First-principles data

Task: estimate the PBEsol result for Pb2SnO4 (lead-tin yellow type I) in I4/mmm.
Answer: V/N 15.1 Å3/atom